Relaxed structures from a DFT study of these cases:
- P on Si's site with added H near the interface of Si4O5N2 on Si(001)
- P on Si's site near the interface of Si4O5N2 on Si(001)

They can include metastable forms and reference structures, such as a clean host or a free molecule. Learned potentials proposed many of the starting structures, and made any amorphous part.

A periodic cell (H7N22O54PSi153, charge +2), relaxed in HSE06:
237
Lattice="11.5491 0 0 0 11.5491 0 -0.5436 -0.5228 28.8671" pbc="T T T"
O 10.911 7.276 0.171
O 0.392 11.347 0.321
O 3.303 11.316 0.339
Si 10.301 11.41 0.514
Si 9.295 3.827 0.583
O 5.157 6.022 0.611
Si 4.942 11.242 0.628
Si 2.201 3.549 0.653
Si 4.574 7.529 0.676
Si 5.191 3.282 0.825
Si 9.468 7.436 1.004
Si 2.273 7.574 1.033
Si 1.845 11.343 1.129
Si 9.564 1.779 1.825
O 5.547 8.065 1.868
Si 5.468 5.228 2.047
Si 1.795 5.511 2.032
Si 9.554 9.569 1.963
Si 5.485 1.453 2.134
Si 1.842 1.822 2.235
Si 9.372 5.507 2.235
Si 5.532 9.659 2.294
Si 1.816 9.415 2.384
Si 7.584 1.714 3.263
Si 11.357 1.856 3.415
Si 11.401 5.549 3.428
Si 7.388 5.597 3.426
Si 7.619 9.648 3.387
Si 3.646 5.555 3.511
Si 11.336 9.448 3.516
Si 3.701 1.721 3.629
Si 3.686 9.565 3.742
Si 7.5 3.64 4.735
Si 7.499 7.608 4.699
Si 7.585 -0.071 4.814
Si 11.355 7.49 4.807
Si 11.363 11.444 4.777
Si 3.702 3.681 4.914
Si 11.377 3.698 4.862
Si 3.698 7.511 4.869
Si 3.642 11.447 5.05
Si 9.407 7.529 6.129
Si 9.479 -0.109 6.186
Si 1.748 3.68 6.23
Si 5.648 3.667 6.21
Si 9.415 3.695 6.168
Si 1.735 7.53 6.176
Si 5.642 7.555 6.173
Si 1.666 11.434 6.244
Si 5.661 11.424 6.211
Si 5.653 5.627 7.534
Si 9.421 5.633 7.537
Si 1.709 9.473 7.519
Si 5.621 9.481 7.536
Si 9.447 9.475 7.499
Si 1.724 1.778 7.602
Si 5.631 1.762 7.583
Si 9.457 1.783 7.571
Si 1.747 5.628 7.565
Si 3.651 9.497 8.846
Si 3.683 1.756 8.9
Si 7.535 1.755 8.939
Si 3.704 5.631 8.892
Si 7.53 5.635 8.936
Si 11.361 5.637 8.915
Si 7.539 9.489 8.895
Si 11.362 9.486 8.888
Si 11.372 1.777 8.952
Si 3.692 3.68 10.236
Si 3.665 7.598 10.221
Si -0.17 -0.169 10.302
Si 3.666 -0.168 10.254
Si 7.528 -0.17 10.313
Si -0.173 3.7 10.275
Si 7.527 3.687 10.255
Si -0.167 7.597 10.261
Si 7.533 7.59 10.268
Si 5.554 -0.153 11.649
Si 1.778 3.671 11.601
Si 5.604 3.689 11.601
Si 9.439 3.66 11.593
Si 1.771 7.549 11.634
Si 5.572 7.647 11.589
Si 9.466 7.607 11.607
Si 1.785 -0.157 11.666
Si 9.461 -0.148 11.669
Si 9.491 5.623 12.825
Si 5.549 5.689 12.828
Si 1.757 5.586 12.943
Si 1.746 1.773 13.021
Si 5.584 1.768 12.991
Si 9.433 1.78 13.023
Si 1.808 9.465 13.05
Si 9.45 9.493 13.041
Si 5.629 9.517 13.088
Si 7.524 5.782 14.017
Si -0.204 5.459 14.233
Si 3.699 5.662 14.272
Si 7.488 1.738 14.372
Si -0.188 1.763 14.387
Si 3.68 1.836 14.381
Si -0.149 9.414 14.384
P 3.728 9.432 14.481
Si 7.566 9.618 14.519
Si 7.335 3.877 15.269
Si -0.126 7.371 15.532
Si 7.549 7.537 15.574
Si -0.243 -0.198 15.72
Si 3.823 -0.134 15.715
Si 3.616 3.816 15.746
Si -0.265 3.643 15.814
Si 3.748 7.447 15.854
Si 7.651 -0.012 16.037
Si 1.776 0.201 16.741
Si 9.069 3.864 16.735
Si 5.628 4.45 16.783
Si 9.49 7.068 16.779
Si 5.816 6.807 16.945
Si 1.677 6.918 16.943
Si 1.702 4.381 17.056
H 1.856 1.594 17.238
Si 5.629 -0.066 17.299
N 9.302 5.419 17.418
Si 9.694 -0.042 17.478
O 8.305 2.737 17.737
H 1.543 11.019 18.101
O 5.359 10.093 18.175
O 6.04 3.931 18.317
O 1.393 7.882 18.253
N 5.643 1.329 18.384
N 9.776 7.623 18.406
O 9.515 10.218 18.439
O 10.274 1.106 18.525
O 1.945 3.653 18.521
O 6.306 6.973 18.497
Si 6.91 2.584 18.573
Si 9.71 6 18.957
Si 9.392 8.924 19.411
O 11.145 5.447 19.465
Si 4.457 9.912 19.535
N 3.576 -0.119 19.555
O 3.438 8.654 19.571
Si 1.897 -0.083 19.698
Si 1.843 8.334 19.737
Si 4.557 1.322 19.764
Si 7.154 7.057 19.89
Si 10.859 1.279 20.044
N 1.062 1.433 19.959
Si 1.933 3.031 20.019
N 7.807 8.667 19.998
O 7.411 2.279 20.065
N 8.496 5.923 20.129
N 1.238 9.951 20.202
N 3.484 2.494 20.543
O 1.393 7.058 20.688
O 10.385 8.988 20.747
O 7.573 -0.316 20.809
Si 0.443 5.68 20.836
O 5.431 9.716 20.793
O 10.609 -0.06 20.885
O 10.167 2.453 20.907
H 6.139 6.841 20.923
O 1.323 4.262 20.954
Si 7.034 9.731 21.078
Si 7.062 1.171 21.218
N 5.376 1.148 21.301
Si -0.134 10.145 21.256
Si 9.02 5.644 21.747
H 2.918 0.489 22.038
N 10.758 5.871 22.037
Si 3.901 1.592 22.06
O 8.653 4.139 22.199
Si 9.265 2.656 22.278
O 7.991 1.656 22.437
O 8.079 6.688 22.541
O 7.319 9.25 22.598
O 0.474 10.381 22.73
Si 7.217 7.801 23.33
O 5.629 7.433 23.367
O 3.959 2.01 23.619
O 10.175 2.411 23.571
Si 10.961 6.161 23.739
H 1.176 4.647 23.791
O 10.815 7.743 24.09
Si 0.995 10.893 24.22
O 2.506 -0.059 24.344
N 0.852 5.446 24.319
O 3.226 8.083 24.347
H 7.08 4.356 24.353
O 9.624 5.539 24.43
O 0.06 0.563 24.683
Si 4.705 7.504 24.7
Si 3.586 1.025 24.916
N 7.826 7.739 24.923
Si 10.472 1.662 24.976
N 7.109 4.945 25.171
N 0.882 9.479 25.154
Si 8.379 6.079 25.323
O 4.908 0.246 25.416
O 4.61 6.018 25.371
Si 10.909 8.747 25.372
O 9.789 9.902 25.457
O 9.195 0.904 25.608
Si 2.201 8.487 25.559
N 5.374 8.606 25.835
O 10.962 2.794 25.998
Si 1.345 5.535 25.976
Si 7.053 8.82 26.047
N 7.267 10.54 26.034
O 3.043 1.957 26.112
Si 5.737 5.138 26.172
O 1.803 7.063 26.214
Si 8.893 11.002 26.264
O 2.475 4.458 26.391
Si 5.922 -0.096 26.659
O 10.89 7.902 26.738
O 2.961 9.359 26.67
N 5.1 3.668 26.797
N 8.877 6.15 26.94
Si 3.407 3.284 27.013
N 0.005 5.246 27.021
Si 4.455 9.087 27.191
O 6.465 1.289 27.296
Si -0.403 3.613 27.372
O 6.302 6.023 27.419
Si 10.462 6.5 27.438
O 7.459 8.368 27.555
Si 6.076 2.742 27.93
Si 7.633 6.784 27.947
N 5.094 10.529 27.889
O 9.22 11.008 27.853
O 0.721 2.823 28.207
O 4.378 7.888 28.251
O 9.896 3.602 28.358
O 7.436 3.411 28.486
H 1.213 7.284 28.543
N 3.191 2.981 28.725

A periodic cell (H7N22O54PSi153, charge +1, net moment 1 μB), relaxed in HSE06:
237
Lattice="11.5491 0 0 0 11.5491 0 -0.5436 -0.5228 28.8671" pbc="T T T"
O 10.918 7.287 0.166
O 3.3 11.334 0.337
O 0.391 11.365 0.322
Si 10.3 11.424 0.515
Si 9.3 3.838 0.571
O 5.144 6.037 0.607
Si 4.94 11.255 0.623
Si 2.199 3.567 0.656
Si 4.57 7.547 0.672
Si 5.186 3.293 0.827
Si 9.475 7.452 0.998
Si 2.271 7.598 1.03
Si 1.844 11.364 1.129
Si 9.563 1.796 1.823
O 5.542 8.08 1.865
Si 5.463 5.246 2.042
Si 1.796 5.534 2.027
Si 9.555 9.584 1.964
Si 5.481 1.465 2.135
Si 1.841 1.841 2.239
Si 9.378 5.522 2.223
Si 5.528 9.675 2.291
Si 1.815 9.435 2.386
Si 7.581 1.735 3.261
Si 11.354 1.877 3.415
Si 7.387 5.619 3.41
Si 11.402 5.574 3.421
Si 7.615 9.667 3.384
Si 3.645 5.577 3.509
Si 11.335 9.47 3.517
Si 3.699 1.74 3.634
Si 3.684 9.586 3.743
Si 7.492 3.669 4.726
Si 7.494 7.626 4.693
Si 7.58 -0.05 4.812
Si 11.358 -0.083 4.78
Si 11.351 7.511 4.806
Si 3.697 3.704 4.914
Si 11.374 3.726 4.855
Si 3.694 7.531 4.87
Si 3.636 -0.082 5.054
Si 9.401 7.553 6.124
Si 1.659 -0.092 6.249
Si 5.657 -0.102 6.214
Si 9.472 -0.082 6.186
Si 1.74 3.707 6.229
Si 5.643 3.696 6.208
Si 9.408 3.736 6.151
Si 1.73 7.552 6.177
Si 5.638 7.575 6.173
Si 9.447 1.831 7.546
Si 5.646 5.65 7.542
Si 9.411 5.663 7.538
Si 1.7 9.494 7.521
Si 5.615 9.501 7.537
Si 9.438 9.498 7.495
Si 1.714 1.807 7.601
Si 5.625 1.791 7.58
Si 1.738 5.651 7.57
Si 3.643 9.521 8.847
Si 3.674 1.79 8.898
Si 7.538 1.803 8.921
Si 11.348 1.825 8.935
Si 3.694 5.655 8.899
Si 7.524 5.666 8.946
Si 11.349 5.667 8.92
Si 7.533 9.512 8.894
Si 11.349 9.509 8.887
Si 3.653 -0.136 10.245
Si 3.679 3.707 10.249
Si 3.652 7.623 10.228
Si 7.542 -0.123 10.278
Si 11.342 -0.123 10.267
Si -0.187 3.733 10.283
Si 7.517 3.717 10.265
Si -0.18 7.623 10.272
Si 7.522 7.619 10.283
Si 1.736 -0.082 11.613
Si 5.577 -0.076 11.593
Si 1.762 3.71 11.617
Si 5.592 3.731 11.615
Si 9.428 3.666 11.608
Si 1.76 7.586 11.646
Si 9.456 7.619 11.628
Si 5.553 7.685 11.603
Si 9.449 -0.142 11.669
Si 9.473 5.628 12.843
Si 5.527 5.729 12.858
Si 1.723 1.805 13.03
Si 5.567 1.804 12.997
Si 9.434 1.772 13.032
Si 1.746 5.622 12.973
Si 1.744 9.559 12.986
Si 5.65 9.615 13.026
Si 9.442 9.502 13.068
Si 7.506 5.779 14.043
P 3.696 9.889 14.192
Si -0.223 5.437 14.251
Si 3.684 5.676 14.318
Si -0.2 1.712 14.415
Si 7.481 1.721 14.364
Si 3.658 1.89 14.386
Si -0.15 9.424 14.42
Si 7.537 9.625 14.535
Si 7.326 3.849 15.269
Si -0.129 7.35 15.541
H 3.676 8.633 15.491
Si 7.506 7.532 15.603
Si -0.201 -0.221 15.797
Si 3.72 0.007 15.764
Si -0.292 3.595 15.82
Si 3.584 3.823 15.752
Si 7.624 -0.014 16.05
Si 3.715 7.195 16.125
Si 9.051 3.847 16.746
Si 5.628 4.384 16.793
Si 9.472 7.062 16.789
Si 1.731 0.142 17.016
H 1.766 1.643 17.009
Si 5.832 6.71 17.017
Si 1.595 6.78 17.02
Si 1.648 4.311 17.081
Si 5.583 -0.074 17.29
N 9.291 5.407 17.425
Si 9.676 -0.057 17.485
O 8.289 2.72 17.744
O 5.315 10.073 18.145
O 6.024 3.882 18.333
O 1.316 7.796 18.276
N 5.639 1.294 18.409
N 9.762 7.61 18.416
O 9.47 10.201 18.441
O 10.237 1.091 18.538
O 1.961 3.637 18.543
Si 6.9 2.542 18.59
O 6.33 6.896 18.554
Si 9.71 5.987 18.965
Si 1.843 -0.089 19.37
Si 9.391 8.916 19.425
O 11.146 5.438 19.472
O 3.403 8.635 19.533
Si 4.417 9.905 19.519
N 3.558 -0.137 19.589
Si 1.802 8.339 19.715
Si 4.536 1.283 19.787
N 1.042 1.441 19.947
Si 7.17 7.029 19.936
Si 10.864 1.286 20.045
Si 1.917 2.994 20.036
N 7.81 8.641 20.021
O 7.414 2.257 20.081
N 1.194 9.962 20.067
N 8.511 5.899 20.152
N 3.479 2.481 20.563
O 1.377 7.068 20.711
O 7.558 -0.337 20.818
Si 0.453 5.674 20.838
O 10.387 9.001 20.751
O 5.415 9.676 20.762
O 10.599 -0.045 20.903
O 10.151 2.461 20.907
O 1.325 4.258 20.965
H 6.161 6.818 20.974
Si 7.01 9.713 21.07
Si 7.051 1.151 21.231
Si -0.097 10.169 21.193
N 5.371 1.131 21.325
Si 9.03 5.623 21.763
N 10.762 5.852 22.048
H 2.922 0.475 22.082
Si 3.887 1.578 22.071
O 8.64 4.129 22.229
Si 9.256 2.643 22.274
O 7.99 1.635 22.447
O 8.097 6.676 22.565
O 7.287 9.238 22.6
O 0.542 10.364 22.675
Si 7.216 7.79 23.328
O 5.632 7.403 23.378
O 3.959 2.024 23.633
O 10.169 2.415 23.572
Si 10.964 6.157 23.739
H 1.237 4.702 23.762
O 10.803 7.738 24.088
Si 1.012 10.882 24.171
N 0.86 5.452 24.323
O 3.229 8.077 24.348
O 2.513 -0.063 24.365
H 7.082 4.361 24.361
O 9.638 5.533 24.454
O 0.054 0.54 24.634
Si 4.707 7.5 24.703
Si 3.588 1.034 24.914
N 7.825 7.742 24.925
Si 10.489 1.652 24.957
N 0.884 9.476 25.128
N 7.113 4.949 25.18
Si 8.383 6.085 25.324
O 4.915 0.26 25.421
O 4.608 6.021 25.392
Si 10.912 8.749 25.36
O 9.789 9.9 25.462
O 9.215 0.907 25.617
Si 2.2 8.489 25.551
N 5.375 8.615 25.831
O 11.004 2.772 25.987
Si 1.349 5.541 25.976
Si 7.055 8.828 26.041
N 7.271 10.549 26.035
O 3.048 1.957 26.124
Si 5.741 5.142 26.181
O 1.81 7.067 26.223
Si 8.9 11.006 26.263
O 2.477 4.463 26.397
Si 5.927 -0.085 26.658
O 10.899 7.906 26.731
O 2.958 9.365 26.663
N 5.102 3.673 26.804
N 8.878 6.162 26.944
Si 3.409 3.288 27.014
N 0.003 5.246 27.014
Si 4.452 9.099 27.182
O 6.473 1.295 27.307
Si -0.4 3.609 27.354
O 6.306 6.027 27.43
Si 10.466 6.507 27.431
O 7.454 8.379 27.554
Si 6.074 2.748 27.935
Si 7.635 6.798 27.946
N 5.092 10.54 27.886
O 9.219 11.011 27.855
O 0.712 2.835 28.22
O 4.379 7.903 28.247
O 9.879 3.588 28.317
O 7.425 3.426 28.5
H 1.21 7.312 28.541
N 3.187 2.993 28.728

A periodic cell (H7N22O54PSi153, charge +1, net moment 1 μB), relaxed in HSE06:
237
Lattice="11.5491 0 0 0 11.5491 0 -0.5436 -0.5228 28.8671" pbc="T T T"
O 10.912 7.284 0.168
O 0.381 11.35 0.322
O 3.289 11.317 0.335
Si 10.291 11.418 0.512
Si 9.294 3.833 0.572
O 5.137 6.027 0.604
Si 4.929 11.245 0.623
Si 2.193 3.56 0.658
Si 4.561 7.536 0.669
Si 5.18 3.287 0.827
Si 9.468 7.442 0.999
Si 2.261 7.582 1.031
Si 1.834 11.349 1.128
Si 9.553 1.786 1.822
O 5.532 8.068 1.863
Si 5.454 5.237 2.041
Si 1.784 5.52 2.034
Si 9.542 9.575 1.962
Si 5.467 1.453 2.129
Si 1.83 1.827 2.235
Si 9.367 5.512 2.227
Si 5.515 9.662 2.291
Si 1.802 9.42 2.386
Si 7.564 1.715 3.252
Si 11.343 1.859 3.414
Si 7.374 5.604 3.41
Si 11.388 5.553 3.43
Si 7.602 9.65 3.383
Si 3.635 5.56 3.511
Si 11.321 9.453 3.517
Si 3.687 1.721 3.631
Si 3.672 9.567 3.744
Si 7.466 3.644 4.714
Si 7.477 7.609 4.694
Si 7.562 -0.067 4.808
Si 11.335 7.494 4.81
Si 11.344 11.447 4.78
Si 3.681 3.683 4.912
Si 11.355 3.7 4.863
Si 3.68 7.512 4.873
Si 3.623 11.448 5.053
Si 9.371 3.697 6.141
Si 9.38 7.528 6.125
Si 1.646 -0.114 6.248
Si 9.452 -0.105 6.182
Si 1.729 3.68 6.229
Si 5.625 3.669 6.208
Si 1.715 7.53 6.179
Si 5.623 7.554 6.178
Si 5.641 11.425 6.215
Si 5.626 5.624 7.542
Si 9.373 5.62 7.518
Si 1.684 9.473 7.522
Si 5.598 9.481 7.542
Si 9.411 9.477 7.492
Si 1.7 1.78 7.605
Si 5.604 1.766 7.585
Si 9.409 1.798 7.551
Si 1.722 5.625 7.567
Si 3.66 1.755 8.911
Si 7.504 1.755 8.946
Si 11.321 1.803 8.919
Si 3.679 5.63 8.904
Si 7.501 5.632 8.948
Si 11.31 5.607 8.881
Si 3.626 9.496 8.852
Si 7.512 9.49 8.906
Si 11.324 9.486 8.875
Si 11.304 -0.136 10.246
Si 3.63 7.6 10.234
Si 11.303 7.56 10.201
Si 3.631 -0.172 10.266
Si 7.487 -0.169 10.327
Si -0.192 3.698 10.283
Si 3.672 3.678 10.251
Si 7.51 3.682 10.27
Si 7.492 7.59 10.283
Si 1.689 -0.108 11.592
Si 9.427 3.645 11.611
Si 1.762 3.664 11.626
Si 5.587 3.683 11.616
Si 1.671 7.503 11.556
Si 9.433 7.6 11.614
Si 5.535 7.655 11.622
Si 5.517 -0.155 11.679
Si 9.429 -0.147 11.674
Si 9.479 5.614 12.834
Si 5.544 5.686 12.842
Si 1.473 9.466 12.804
Si 1.732 1.757 13.046
Si 5.574 1.768 13.016
Si 1.741 5.596 12.954
Si 9.445 1.766 13.05
Si 5.679 9.524 13.139
Si 9.412 9.494 13.05
H 2.768 9.435 13.821
Si 7.52 5.772 14.037
Si -0.217 5.444 14.246
Si 3.701 5.683 14.285
Si -0.181 1.724 14.438
Si 7.492 1.726 14.382
Si 3.679 1.799 14.41
Si -0.225 9.423 14.392
Si 7.583 9.632 14.545
P 4.104 9.455 14.825
Si 7.354 3.859 15.288
Si -0.108 7.371 15.519
Si 7.565 7.537 15.585
Si 3.63 3.812 15.738
Si -0.167 -0.227 15.791
Si -0.25 3.63 15.835
Si 3.804 -0.072 15.877
Si 3.824 7.421 15.934
Si 7.654 0.001 16.066
Si 9.086 3.868 16.762
Si 5.651 4.428 16.799
Si 9.515 7.08 16.787
Si 1.705 6.91 16.927
Si 1.769 0.122 17.027
H 1.837 1.624 16.971
Si 5.863 6.769 16.979
Si 1.73 4.378 17.06
Si 5.64 -0.029 17.362
N 9.314 5.433 17.425
Si 9.714 -0.037 17.481
O 8.32 2.766 17.782
O 1.407 7.863 18.227
O 5.396 10.118 18.227
O 6.052 3.942 18.344
N 9.78 7.641 18.415
O 9.488 10.233 18.447
O 10.274 1.118 18.527
N 5.683 1.352 18.454
O 2.004 3.71 18.537
O 6.336 6.962 18.526
Si 6.929 2.605 18.627
Si 9.72 6.018 18.964
Si 1.872 -0.052 19.377
Si 9.405 8.946 19.427
O 11.155 5.464 19.465
N 3.588 -0.094 19.608
O 3.443 8.676 19.56
Si 4.454 9.948 19.569
Si 1.838 8.38 19.697
Si 4.563 1.33 19.811
N 1.072 1.49 19.933
Si 7.174 7.071 19.917
Si 10.895 1.321 20.037
Si 1.946 3.046 20.025
N 7.822 8.679 20.027
O 7.431 2.323 20.124
N 8.513 5.934 20.142
N 1.22 9.994 20.064
N 3.502 2.529 20.573
O 1.385 7.106 20.673
O 10.405 9.032 20.748
O 7.571 -0.296 20.833
Si 0.465 5.712 20.826
O 5.432 9.714 20.826
O 10.638 -0.012 20.895
O 10.173 2.487 20.903
H 6.16 6.851 20.949
O 1.344 4.301 20.957
Si 7.035 9.749 21.093
Si -0.073 10.194 21.188
Si 7.067 1.193 21.254
N 5.386 1.175 21.354
Si 9.039 5.652 21.752
N 10.773 5.885 22.038
H 2.922 0.524 22.083
Si 3.895 1.619 22.086
O 8.664 4.155 22.22
Si 9.281 2.67 22.273
O 8.016 1.663 22.468
O 8.1 6.695 22.559
O 7.327 9.264 22.617
O 0.556 10.377 22.675
Si 7.229 7.811 23.33
O 5.643 7.432 23.372
O 10.196 2.436 23.57
O 3.961 2.049 23.653
Si 10.968 6.17 23.734
H 1.23 4.702 23.76
O 10.808 7.749 24.092
Si 1.017 10.891 24.173
N 0.86 5.457 24.32
O 3.233 8.081 24.344
O 2.518 -0.053 24.363
H 7.087 4.363 24.354
O 9.641 5.544 24.445
O 0.057 0.546 24.639
Si 4.713 7.507 24.696
Si 3.589 1.042 24.921
N 7.83 7.745 24.929
Si 10.491 1.66 24.954
N 0.888 9.483 25.129
N 7.117 4.948 25.176
Si 8.386 6.087 25.32
O 4.913 0.264 25.425
O 4.616 6.022 25.374
Si 10.915 8.757 25.364
Si 2.202 8.492 25.547
O 9.791 9.907 25.463
O 9.211 0.912 25.602
N 5.377 8.612 25.834
O 10.996 2.776 25.992
Si 1.347 5.543 25.973
Si 7.057 8.829 26.046
N 7.27 10.55 26.037
O 3.042 1.957 26.135
Si 5.742 5.141 26.173
O 1.808 7.07 26.217
Si 8.898 11.014 26.258
O 2.477 4.468 26.396
Si 5.924 -0.087 26.662
O 10.899 7.911 26.735
O 2.96 9.365 26.661
N 5.099 3.675 26.802
N 8.879 6.161 26.941
Si 3.405 3.292 27.017
N 0.003 5.249 27.015
Si 4.451 9.093 27.184
O 6.469 1.292 27.311
Si -0.403 3.612 27.358
O 6.304 6.027 27.423
Si 10.465 6.51 27.432
O 7.455 8.377 27.558
Si 6.07 2.747 27.934
Si 7.634 6.793 27.944
N 5.089 10.534 27.888
O 9.216 11.022 27.851
O 0.709 2.834 28.219
O 4.37 7.895 28.246
O 9.879 3.593 28.327
O 7.422 3.424 28.497
H 1.203 7.294 28.541
N 3.182 2.993 28.73

A periodic cell (H7N22O54PSi153), relaxed in HSE06:
237
Lattice="11.5491 0 0 0 11.5491 0 -0.5436 -0.5228 28.8671" pbc="T T T"
O 10.918 7.284 0.164
O 3.302 11.325 0.341
O 0.393 11.357 0.325
Si 10.302 11.419 0.52
Si 9.303 3.832 0.572
O 5.147 6.034 0.611
Si 4.943 11.251 0.629
Si 2.199 3.564 0.656
Si 4.573 7.543 0.676
Si 5.185 3.291 0.828
Si 9.477 7.448 1.001
Si 2.274 7.59 1.038
Si 1.846 11.357 1.135
Si 9.567 1.791 1.828
O 5.552 8.078 1.861
Si 5.466 5.241 2.047
Si 1.8 5.526 2.036
Si 9.558 9.578 1.971
Si 5.483 1.463 2.136
Si 1.844 1.836 2.24
Si 9.382 5.516 2.225
Si 5.534 9.67 2.297
Si 1.818 9.429 2.393
Si 7.584 1.727 3.267
Si 11.358 1.869 3.42
Si 7.393 5.608 3.418
Si 11.404 5.564 3.43
Si 7.62 9.658 3.394
Si 3.649 5.568 3.517
Si 11.339 9.462 3.526
Si 3.701 1.732 3.637
Si 3.689 9.577 3.749
Si 7.499 3.657 4.737
Si 7.5 7.615 4.705
Si 7.586 -0.057 4.821
Si 11.355 7.502 4.816
Si 11.364 11.458 4.788
Si 3.702 3.694 4.923
Si 11.378 3.714 4.865
Si 3.699 7.522 4.88
Si 3.642 -0.09 5.059
Si 9.407 7.541 6.138
Si 5.661 -0.11 6.223
Si 9.48 -0.091 6.197
Si 1.746 3.695 6.238
Si 5.649 3.684 6.218
Si 9.414 3.717 6.166
Si 1.735 7.543 6.189
Si 5.643 7.565 6.184
Si 1.666 -0.1 6.257
Si 9.42 5.645 7.548
Si 1.707 9.487 7.532
Si 5.621 9.493 7.548
Si 9.446 9.49 7.507
Si 1.721 1.796 7.613
Si 5.63 1.78 7.594
Si 9.457 1.812 7.57
Si 1.744 5.64 7.58
Si 5.652 5.638 7.553
Si 3.68 1.779 8.914
Si 7.542 1.782 8.941
Si 3.699 5.644 8.91
Si 11.358 5.65 8.932
Si 3.649 9.512 8.859
Si 7.54 9.503 8.905
Si 11.358 9.501 8.901
Si 11.364 1.805 8.961
Si 7.533 5.648 8.954
Si 3.66 7.612 10.238
Si -0.185 -0.142 10.302
Si 3.659 -0.146 10.263
Si 7.535 -0.142 10.306
Si -0.169 3.719 10.304
Si 3.685 3.697 10.263
Si 7.522 3.701 10.279
Si -0.169 7.61 10.277
Si 7.531 7.603 10.284
Si 5.57 -0.109 11.629
Si 1.778 3.7 11.648
Si 5.597 3.719 11.631
Si 9.438 3.66 11.617
Si 9.465 7.615 11.629
Si 5.569 7.671 11.601
Si 1.761 -0.122 11.659
Si 9.454 -0.147 11.685
Si 1.764 7.571 11.653
Si 9.486 5.626 12.845
Si 5.513 5.722 12.861
Si 5.561 1.789 13.008
Si 9.437 1.771 13.049
Si 1.791 5.623 12.995
Si 1.813 9.511 13.034
Si 1.744 1.784 13.051
Si 9.453 9.496 13.077
Si 5.612 9.573 13.055
Si 7.508 5.792 14.023
Si -0.204 5.447 14.246
Si -0.19 1.711 14.426
Si 7.474 1.739 14.376
Si 3.67 1.832 14.425
Si 3.708 5.806 14.374
Si -0.13 9.41 14.414
P 3.725 9.511 14.386
Si 7.536 9.616 14.522
Si 7.304 3.881 15.27
Si -0.129 7.349 15.556
Si 7.487 7.531 15.598
Si 3.583 3.851 15.719
Si -0.19 -0.231 15.798
Si 3.734 -0.135 15.751
Si -0.286 3.608 15.816
Si 7.617 -0.013 16.045
Si 3.683 7.646 16.137
Si 9.043 3.861 16.731
Si 5.59 4.453 16.782
Si 9.457 7.072 16.775
H 3.479 8.942 16.917
Si 1.758 0.128 16.997
H 1.804 1.63 16.981
Si 1.644 6.808 16.99
Si 5.745 6.791 16.988
Si 1.665 4.342 17.058
Si 5.581 -0.079 17.303
N 9.287 5.416 17.418
Si 9.673 -0.052 17.471
O 8.273 2.739 17.734
O 5.394 10.106 18.238
O 6.015 3.928 18.315
O 1.322 7.772 18.294
N 5.617 1.328 18.39
N 9.746 7.623 18.408
O 9.462 10.218 18.444
O 10.226 1.101 18.529
O 1.958 3.663 18.531
O 6.336 6.93 18.517
Si 6.876 2.578 18.567
Si 9.702 6.002 18.952
Si 1.841 -0.086 19.347
Si 9.38 8.928 19.418
O 11.134 5.452 19.472
N 3.555 -0.13 19.594
O 3.414 8.641 19.593
Si 4.425 9.915 19.556
Si 1.808 8.341 19.714
Si 4.526 1.299 19.769
N 1.038 1.454 19.928
Si 7.157 7.046 19.903
Si 10.862 1.295 20.028
Si 1.909 3.01 20.014
N 7.801 8.655 20.026
O 7.391 2.282 20.063
N 8.502 5.916 20.142
N 1.191 9.968 20.055
N 3.469 2.495 20.554
O 1.371 7.079 20.729
O 10.378 9.012 20.747
O 7.551 -0.322 20.818
Si 0.449 5.687 20.83
O 5.405 9.688 20.821
O 10.605 -0.032 20.9
O 10.147 2.467 20.898
H 6.156 6.825 20.949
O 1.316 4.268 20.958
Si 7.008 9.726 21.078
Si 7.039 1.171 21.209
Si -0.098 10.175 21.177
N 5.36 1.146 21.313
Si 9.024 5.634 21.745
N 10.755 5.859 22.044
H 2.906 0.489 22.076
Si 3.876 1.587 22.054
O 8.641 4.14 22.223
Si 9.25 2.651 22.26
O 7.976 1.654 22.431
O 8.096 6.675 22.573
O 7.307 9.25 22.61
O 0.537 10.362 22.668
Si 7.223 7.8 23.324
O 5.637 7.415 23.378
O 3.956 2.024 23.624
O 10.154 2.413 23.567
H 1.274 4.748 23.733
Si 10.959 6.158 23.73
O 10.795 7.74 24.087
Si 1.007 10.881 24.158
N 0.856 5.455 24.32
O 3.23 8.077 24.349
O 2.509 -0.063 24.363
H 7.081 4.37 24.355
O 9.644 5.533 24.465
O 0.049 0.538 24.627
Si 4.71 7.504 24.7
Si 3.587 1.036 24.903
Si 10.484 1.651 24.948
N 7.825 7.744 24.928
N 0.883 9.475 25.123
N 7.115 4.949 25.181
Si 8.384 6.088 25.322
O 4.91 0.259 25.42
O 4.612 6.023 25.388
Si 10.911 8.748 25.357
Si 2.198 8.49 25.549
O 9.789 9.9 25.466
O 9.214 0.906 25.62
N 5.374 8.615 25.834
O 11.004 2.769 25.982
Si 1.347 5.541 25.97
Si 7.054 8.828 26.043
N 7.27 10.55 26.039
O 3.049 1.96 26.117
Si 5.743 5.143 26.18
O 1.811 7.067 26.223
Si 8.899 11.006 26.266
O 2.477 4.465 26.395
Si 5.922 -0.086 26.657
O 10.9 7.905 26.73
O 2.955 9.365 26.663
N 5.102 3.675 26.804
N 8.876 6.164 26.945
Si 3.408 3.288 27.011
N 0.001 5.245 27.009
Si 4.449 9.098 27.184
O 6.468 1.294 27.306
Si -0.401 3.606 27.348
O 6.306 6.027 27.431
Si 10.465 6.506 27.429
O 7.452 8.379 27.557
Si 6.072 2.748 27.937
Si 7.635 6.797 27.949
N 5.089 10.538 27.887
O 9.22 11.009 27.859
O 0.712 2.837 28.217
O 4.373 7.9 28.247
O 9.877 3.582 28.311
O 7.426 3.421 28.502
H 1.214 7.3 28.547
N 3.187 2.991 28.725
